With rVV10, we obtain for a neutral F interstitial defect in ordered NbW0.5Mo0.5Se4 (#187) (36-atom simulation cell) an average DOS within approximately ±0.4 eV of the Fermi level of 0.288 states/eV per atom.